Computed values

Mg2MoIr5B2 (P4/mbm) | r2SCAN | colour CIELAB (L*): 75 | colour CIELAB (a*): 1 | colour CIELAB (b*): -3 | colour CIELAB (C*): 3
Ni4Zn3Si (P4/mmm) | r2SCAN | colour CIELAB (L*): 78 | colour CIELAB (a*): 0.00 | colour CIELAB (b*): 16 | colour CIELAB (C*): 16
SrCa2Pt7B2 (R-3m) | r2SCAN | colour CIELAB (L*): 81 | colour CIELAB (a*): 1 | colour CIELAB (b*): 8 | colour CIELAB (C*): 8
Ca3Zn2Sn7 (P2/m) | r2SCAN | colour CIELAB (L*): 83 | colour CIELAB (a*): 3 | colour CIELAB (b*): 2 | colour CIELAB (C*): 4
MgCuSi2As4 (I-4) | r2SCAN | colour CIELAB (L*): 62 | colour CIELAB (a*): -3 | colour CIELAB (b*): -9 | colour CIELAB (C*): 10
Pd2Au3Zn4 (C2/m) | r2SCAN | colour CIELAB (L*): 88 | colour CIELAB (a*): -3 | colour CIELAB (b*): 26 | colour CIELAB (C*): 26
Sc3Pt2Au (P4/mmm) | r2SCAN | colour CIELAB (L*): 73 | colour CIELAB (a*): 4 | colour CIELAB (b*): 38 | colour CIELAB (C*): 39
Sc3Pd2Si4 (C2/m) | r2SCAN | colour CIELAB (L*): 76 | colour CIELAB (a*): 0.00 | colour CIELAB (b*): 5 | colour CIELAB (C*): 5
BaScB12 (Fm-3m) | r2SCAN | colour CIELAB (L*): 64 | colour CIELAB (a*): -3 | colour CIELAB (b*): 4 | colour CIELAB (C*): 5
V5W5Cr2 (C2/m) | r2SCAN | colour CIELAB (L*): 81 | colour CIELAB (a*): -1 | colour CIELAB (b*): 2 | colour CIELAB (C*): 2
Zr3Ir2PdIn2Al (Amm2) | r2SCAN | colour CIELAB (L*): 78 | colour CIELAB (a*): 0.00 | colour CIELAB (b*): 1 | colour CIELAB (C*): 1
Sc3AuO (I4/mcm) | r2SCAN | colour CIELAB (L*): 72 | colour CIELAB (a*): 4 | colour CIELAB (b*): 2 | colour CIELAB (C*): 4